First-principles data

CeNiZn (space group No. 189) was studied in r²SCAN, where its density equals 8.12 g/cm³, its energy above competing phases equals 27 meV/atom, its cohesive energy equals 3.73 eV/atom and its states at Fermi level equals 1.06 per eV per atom. ZrSi3S8 (space group No. 14) was studied in r2SCAN+rVV10, where its density equals 2.59 g/cm³, its energy above competing phases equals 12 meV/atom and its cohesive energy equals 4.76 eV/atom. Within r²SCAN, MoMnP (space group No. 189) is found to have a density of 7.88 g/cm³, an energy above competing phases of 21 meV/atom, a cohesive energy of 4.57 eV/atom and a states at Fermi level of 0.45 per eV per atom. Ca5O4S (space group R-3m) was studied in r²SCAN, where its density equals 3.20 g/cm³, its energy above competing phases equals 95 meV/atom and its cohesive energy equals 5.45 eV/atom. Within GGA-PBEsol, ZnTa2O6 (space group No. 146) is found to have a density of 7.99 g/cm³ and an energy above competing phases of 37 meV/atom. BaPdTe2 (space group Cmcm) was studied in r²SCAN, where its density equals 6.01 g/cm³, its energy above competing phases equals 107 meV/atom and its cohesive energy equals 3.81 eV/atom. Within r²SCAN, Sc2HfCo4Ge2Si2 (space group No. 71) is found to have a density of 7.45 g/cm³, an energy above competing phases of 40 meV/atom, a cohesive energy of 5.23 eV/atom and a states at Fermi level of 0.54 per eV per atom. Ag3TaTe2Se2 (space group F-43m) was studied in r2SCAN+rVV10, where its density equals 6.23 g/cm³, its energy above competing phases equals 75 meV/atom and its cohesive energy equals 3.85 eV/atom. Ti4BeGe5Sb2 (space group No. 38) was studied in r²SCAN, where its density equals 6.61 g/cm³, its energy above competing phases equals 59 meV/atom, its cohesive energy equals 4.31 eV/atom and its states at Fermi level equals 0.49 per eV per atom. Within r²SCAN, MgBeC (space group P63/mmc) is found to have a density of 2.65 g/cm³, an energy above competing phases of 168 meV/atom and a cohesive energy of 4.34 eV/atom. Within r2SCAN+rVV10, Ba7NiBi2 (space group No. 36) is found to have a density of 5.32 g/cm³, an energy above competing phases of 74 meV/atom, a cohesive energy of 3.10 eV/atom and a states at Fermi level of 0.27 per eV per atom. NaLi2Hf6B14 (space group No. 166) was studied in r²SCAN, where its density equals 8.19 g/cm³, its cohesive energy equals 6.48 eV/atom and its states at Fermi level equals 0.078 per eV per atom. Hf15PtGe16 (space group Cm) was studied in r²SCAN, where its density equals 11.44 g/cm³, its energy above competing phases equals 88 meV/atom, its cohesive energy equals 5.72 eV/atom and its states at Fermi level equals 0.31 per eV per atom. Within r2SCAN+rVV10, ZnGa2SiAs4 (space group No. 121) is found to have a density of 5.06 g/cm³, an energy above competing phases of 1 meV/atom and a cohesive energy of 3.45 eV/atom. Within r2SCAN+rVV10, Hg8ZnTe9 (space group No. 5) is found to have a density of 8.53 g/cm³ and a cohesive energy of 1.83 eV/atom. Within r2SCAN+rVV10, Mg4As2O (space group No. 139) is found to have a density of 3.84 g/cm³, an energy above competing phases of 75 meV/atom and a cohesive energy of 3.67 eV/atom. Within r²SCAN, Y16CuSi11 (space group No. 81) is found to have a density of 4.39 g/cm³, an energy above competing phases of 47 meV/atom, a cohesive energy of 5.08 eV/atom and a states at Fermi level of 0.25 per eV per atom. NaMn3O7 (space group No. 148) was studied in r²SCAN, where its density equals 3.81 g/cm³, its energy above competing phases equals 81 meV/atom and its cohesive energy equals 4.65 eV/atom. Within DFT-LDA, Sc4Hf11NbN16 (space group No. 123) is found to have a density of 11.62 g/cm³, an energy above competing phases of 16 meV/atom and a states at Fermi level of 0.30 per eV per atom. LiSr2IrO6 (space group No. 36) was studied in r²SCAN, where its density equals 6.40 g/cm³, its energy above competing phases equals 29 meV/atom and its cohesive energy equals 4.92 eV/atom. Within r²SCAN, BaTa2O6 (space group P4/m) is found to have a density of 7.88 g/cm³ and a cohesive energy of 7.16 eV/atom. Measurements on BaTa2O6 (hexagonal, P6/mmm) find a density of 7.65 g/cm³ (experimental density). SiC (space group No. 160) was studied in r²SCAN, where its density equals 3.16 g/cm³, its energy above competing phases equals 132 meV/atom and its cohesive energy equals 6.30 eV/atom. Measurements on SiC (moissanite, hexagonal, Z = 6, P63mc) find a density of 3.218 g/cm³. Measurements on SiC (phase not stated) find a cohesive energy of 6.34 eV per atom (bulk 3D crystal). Ba3PtTe2 (space group No. 70) was studied in r²SCAN, where its density equals 5.95 g/cm³, its energy above competing phases equals 84 meV/atom and its cohesive energy equals 4.35 eV/atom. Within r2SCAN+rVV10, MoN2 (space group No. 194) (no spin) is found to have a density of 6.75 g/cm³, a cohesive energy of 4.91 eV/atom and a states at Fermi level of 0.224 per eV per atom. Within r²SCAN, CsNbTeO6 (space group No. 149) is found to have a density of 4.52 g/cm³, an energy above competing phases of 102 meV/atom and a cohesive energy of 4.92 eV/atom. Within vdW-DF3-opt2, BiGaO3 (space group R-3) is found to have a density of 7.51 g/cm³ and an energy above competing phases of 81 meV/atom. Ti5Al3Bi (space group No. 139) was studied in r²SCAN, where its density equals 5.58 g/cm³, its energy above competing phases equals 18 meV/atom, its cohesive energy equals 4.42 eV/atom and its states at Fermi level equals 0.71 per eV per atom. Within r²SCAN, Li2Pd2Be (space group R-3m) is found to have a density of 6.36 g/cm³, an energy above competing phases of 75 meV/atom, a cohesive energy of 3.41 eV/atom and a states at Fermi level of 0.29 per eV per atom. Within r²SCAN, IrCu3 (space group No. 129) is found to have a density of 12.98 g/cm³, an energy above competing phases of 36 meV/atom, a cohesive energy of 4.67 eV/atom and a states at Fermi level of 0.38 per eV per atom. Within r²SCAN, Au2InAl2Sn (space group No. 36) is found to have a density of 9.35 g/cm³, an energy above competing phases of 58 meV/atom, a cohesive energy of 3.57 eV/atom and a states at Fermi level of 0.20 per eV per atom. CoNi9 (space group No. 63) was studied in r²SCAN, where its density equals 9.19 g/cm³ and its states at Fermi level equals 1.12 per eV per atom. Within r²SCAN, Lu16Ti15SbO56 (space group No. 166) is found to have a density of 7.47 g/cm³, an energy above competing phases of 31 meV/atom and a cohesive energy of 6.95 eV/atom.